Computed values

Q: What does PBEsol on HSE06 geometries give for Si on Hf's site next to Si on Hf's site in HfO2 (Pca21) (charge -1, spin 1/2, about C1 symmetry, nucleus: O with 3 Hf at 2.05 to 2.19 Å, 2.74 Å from the atom with the most spin) (remark: this charge is never the stable one; the electron may be partly the host's own)?
A: The ¹⁷O hyperfine coupling (Axx + Ayy + Azz)/3 is -18.0 MHz, the uniaxial hyperfine constant b of the oxygen-17 nucleus (A∥ = a + 2b) is -2.99 MHz, the electric quadrupole interaction constant eQV_zz/h of O-17 is 1.57 MHz and the Voronoi atomic spin population ρ is 0.033 electrons.

Q: What does DD-PBE0 on HSE06 geometries give for Cl on O's site next to F on O's site in monoclinic ZrO2 (P21/c) (charge +1, spin 1/2, on the O site with 3 Zr at a mean 2.09 Å and the O site with 3 Zr at a mean 2.09 Å, about C1 symmetry, nucleus: O with 4 Zr at 2.14 to 2.27 Å, 2.17 Å from the atom with the most spin)?
A: The ¹⁷O hyperfine coupling (Axx + Ayy + Azz)/3 is 2.53 MHz, the uniaxial hyperfine constant b of the oxygen-17 nucleus (A∥ = a + 2b) is -3.18 MHz, the electric quadrupole interaction constant eQV_zz/h of O-17 is -0.80 MHz and the Voronoi atomic spin population ρ is 0.035 electrons.

Task: estimate the DD-PBE0 on HSE06 geometries result for La on Al's site next to interstitial O in alpha-Al2O3 (R-3c) (charge +1, spin 1/2, about C1 symmetry, nucleus: O with 1 O at 1.32 Å, 1 Al at 1.78 Å and 1 La at 2.56 Å, part of the defect and with the most spin).
Answer: ¹⁷O hyperfine coupling (Axx + Ayy + Azz)/3 -46.8 MHz, uniaxial hyperfine constant b of the oxygen-17 nucleus (A∥ = a + 2b) -97.5 MHz, electric quadrupole interaction constant eQV_zz/h of O-17 15.4 MHz and Voronoi atomic spin population ρ 0.529 electrons